DFT-PBEsol run on RuAl8, (100) film, about 13 Å thick ({110} on the underlying cubic axes), with Ti for the outermost Al finished: work function φ = 3.56 eV
r2SCAN+rVV10 run on Zr2Ni2In (Cmmm), (110) surface, 11.3 Å film finished: work function φ = 3.77 eV
DFT-HSE06 run on SrCuMnGe2 (I-4m2), (100) surface, 4.2 Å film finished: work function φ = 3.14 eV
EV93 run on AgAlCo (I4mm, No. 107), (110) slab, 8.2 Å thick layer finished: work function φ = 4.13 eV